Calculated properties

gas-phase protolysis Ru(acac)2(CO)2 + H2O2 → Ru(acac)(OOH)(CO)2 + Hacac, Hacac: acetylacetone (enol), acac: acetylacetonate | r²SCAN-D4//ωB97X-D3(BJ) (remark: the same calculation in ωB97M-V missed its lab check on activation energies; the saddle lies below the separated products; part of the path wasn't followed, so the barrier may be higher) | enthalpic barrier at 298 K from infinitely separated reactants along the singlet reaction path 10.0 kJ mol⁻¹
CdTe, Teᵢ center, total magnetic moment 0 μB for q = +2 and 1 μB for q = +1 | r2SCAN (remark: the same atoms are lower as another defect; one vibration describes it poorly; one charge would lose its carrier to a band; from an extrapolated curve; such values missed their lab check) | Huang–Rhys factor S for relaxation in charge state +2 from the geometry of charge state +1 94
RuO₂ (space group No. 136), Bᵢ center, in 1 bar B₂H₆ + 1 bar H₂, provided no compound precipitates | r²SCAN+rVV10 on rescaled r²SCAN geometries (remark: not checked against measurements; run without spin, though r2SCAN would give the crystal moments; beyond the dilute limit, so only a formal value) | log10 of the equilibrium concentration of dissolved B in atoms per host atom at 100 °C 33.7 | log10 of the equilibrium concentration of dissolved B in atoms per host atom at 400 °C 20.8 | log10 of the equilibrium concentration of dissolved B in atoms per host atom at 800 °C 14.9
AlN, Sc_Al–O_N center, charge +1, atom: O with 3 Al at 1.91 to 1.93 Å and 1 Sc at 2.10 Å, part of the defect | r²SCAN ΔSCF (remark: such values missed their lab check) | O 1s XPS chemical shift vs. O on the N site (q = +1) -0.27 eV | O 1s BE shift due to initial-state effects, relative to the O-on-N defect at q = +1 -0.29 eV | final-state contribution to the O 1s core-level shift relative to O on the N site in charge state +1 0.02 eV
gas-phase dissociation MgCl(NEtMe) → Mg(NEtMe) + Cl | ωB97M-V//ωB97X-D3(BJ) (remark: not checked against measurements) | dissociation energy at 0 K 4.97 eV
Ge, Vac_Ge–As_Ge center, total magnetic moment 1 μB for q = -2 and 0 μB for q = -3 | HSE06 (remark: less sure for a partly filled level; such energies were too low in their lab check) | E_em for electron capture at q = -2 (vertical, if radiative) 0.15 eV | vertical excitation energy from the defect level to the CBM, initial charge state -3 0.25 eV | E_em^vert (h⁺ capture, initial q = -3) 0.54 eV | vertical optical transition energy for hole ionization at q = -2 0.64 eV
bixbyite In₂O₃ (space group No. 206), Cd_In center, In site with C2 symmetry, charge state -1, free-carrier scattering neglected | r²SCAN + T-matrix and Boltzmann transport (remark: this method missed its lab check on dopants that give free carriers; the defect's scattering is probably a little low) | threshold defect concentration (10% decrease in lattice thermal conductivity κ_lat, 300 K) 3.2e+20 cm⁻³
the reactant complex of the gas-phase ligand exchange Rh(MeCp)(chd) + Al(CH3)3 → Rh(CH3)(chd) + Al(MeCp)(CH3)2, singlet; chd: 1,3-cyclohexadiene | ωB97M-V//ωB97X-D3(BJ) (remark: not checked against measurements) | enthalpy relative to the separated reactants at 298 K -30.9 kJ mol⁻¹
WC (space group P-6m2), free-standing 3.03 nm thick (10-10) film, 24 atomic layers, unlike faces with the top one C-terminated, 300 K, current along [0001] | PBEsol on rescaled r²SCAN geometries (remark: not checked against measurements; functionals differ widely on its moments) | ballistic electrical conductance per unit transverse length 16.0 G₀/nm | Sharvin conductance per unit area 0.411 ×10¹⁵ S/m² | conductance per unit cross section relative to bulk in the ballistic limit 1.68 | σ/σ_bulk (same constant τ) 1.38
ZrSi2 (space group Cmcm), Ge migration by the vacancy mechanism, on Si's site, paired with a vacancy of Si, axes c < a < b | r2SCAN | net Bader charge of the Ge atom in the transition state -0.61 e | magnetic moment of Ge at the transition state 0 μB | saddle-point relaxation volume 0.5 Å^3 | d_min(Ge-Si) at the TS 2.63 Å | d_min(Ge-Zr) at the TS 2.82 Å
polar Pca2₁ Hf₀.₅Zr₀.₅O₂ containing Sr on 6.25% of cation sites together with compensating O-site vacancies on 3.12% of O sites, in-plane lattice fixed to the polar phase's (001) plane at 0% biaxial strain, most stable orientation of this phase, one Hf₁₅Zr₁₅Sr₂O₆₂ special quasirandom structure | r²SCAN+rVV10 (remark: not checked against measurements) | energy relative to the polar orthorhombic Pca2_1 film 0.0 meV per formula unit
interstitial H in amorphous In-Si-Zn oxide (In:Si:Zn = 3:1:2), mean over O sites bonded to 2 In + 1 Si + 1 Zn | r2SCAN (remark: a learned potential made the glass; not checked against measurements) | ΔE_site relative to the average oxygen site (charge +1) 0.44 eV
A-type La₂O₃, Hᵢ–Al_La center, charge -1, Cs symmetry, atom: the defect's H, with 6 La and 6 O as neighbours | r2SCAN | single-atom spring constant k_max along the stiffest direction with all other atoms clamped 4.03 eV/Å² | intermediate principal value of the onsite force-constant tensor Φ_ii (all other atoms clamped) 2.96 eV/Å² | self-force constant along the softest principal axis with the rest of the lattice frozen 2.15 eV/Å² | ΔZPE (H − D, harmonic approximation) 48 meV
first transition state in the aqueous cleavage of the Si-O bond of Si(OH)3-OH by water (helped by NH3), 3 further explicit waters, etchant at 1 mol/L, associative path; at this point: Si-O forms | B3LYP-D4/C-PCM | Si–O(leaving group) distance 1.644 Å | unsigned wavenumber of the imaginary mode 124 cm^-1 | r(Si–O, forming) 2.192 Å | attack angle relative to the bond to the leaving group 87 deg
reaction Ni(CH2CHCH2)(Cp)* → Ni(CH2CHCH)(Cp)* + H* on Ni-terminated δ-Ni2Si(100) (axes b < a < c) precovered with 3.8 Cl per nm², surface cell area 1.05 nm² | harmonic transition-state theory on optB88-vdW//rev-vdW-DF2 (remark: the same calculation in rev-vdW-DF2 missed its lab check on clean surfaces' barriers; the barrier may be too high, as the path starts above the reactants' lowest state; the layer rearranges into a higher form than its reference, and a lower one may exist; may be too fast, as any rise to the separated fragments isn't counted) | log10 of the reactive uptake coefficient at 300 °C, excluding site blocking by the layer 0.0
interstitial Ni in amorphous Y₂O₃, E_F at midgap | DD-PBE0 on r²SCAN geometries (remark: not checked against measurements; a learned potential made the glass) | thermodynamically stable charge state 1 e